Within PBEsol, a neutral Li vacancy in a sheet of LiZnCl3 (40-atom cell) is found to have a work function φ of 7.8 eV.

Within PBEsol, the (0001) facet of terbium sesquioxide in #164 (t_film = 17.3 Å) is found to have a surface energy of 0.9 J/m2.

The (112̄0) facet of ordered Mg₀.₂Zn₀.₈S₀.₈Te₀.₂ in #160 (t_film = 5.9 Å) was studied in r²SCAN, where its ionization potential (IP) equals 5.8 eV.

The (100) facet of ordered Sr₀.₅Ca₀.₅NbO₃ in #121 (t_film = 5.6 Å) was studied in r²SCAN+rVV10, where its work function φ equals 2.9 eV.

WMo₂Si₆ in #69 was studied in PBEsol+DMFT, where its largest long-lived d-shell local moment in the paramagnetic state equals 0.000 μ_B, its largest instantaneous d-shell moment m_inst equals 1.663 μ_B and its effective mass enhancement equals 1.037.

A neutral vacancy on the Cu sublattice (site 4 of 4) in SrCu₃ in #12 (supercell of 36 atoms, under strontium-rich conditions) was studied in BEEF-vdW (remark: doubtful: it includes the strain energy of another functional's geometry), where its ΔE_f equals 0.7 eV.

Within PET-MAD-S 1.6 (machine-learned potential), Ta₂WTeS₅ in #8 (remark: doubtful: it includes the strain energy of another functional's geometry) is found to have a formation energy per atom of -0.9 eV/atom.

Within r²SCAN, a neutral S vacancy (site 3 of 3) in Gd3CoAlS7 in P63 (24-atom cell, from the pure elements) (remark: doubtful: it includes the strain energy of another functional's geometry) is found to have a ΔE_f of 2.8 eV.